First-principles data

According to SevenNet-0+D3(BJ) (machine-learned potential), CaBaSe2O6 in R-3 has an average volume per atom of 17 Å³/atom.